DFT results

| crystal | symmetry | case | theory | formation enthalpy [eV] |
|---|---|---|---|---|
| IrWO5 | Amm2, no. 38 | neutral Ir on the W site (IrW), 28-atom cell, from the pure elements | r2SCAN | 5.50 |